When Ba3Sr3O2Se4 [#5] is calculated with r2SCAN, the mean distance between the oxygen site and the 6 closest atoms is 2.907 angstrom.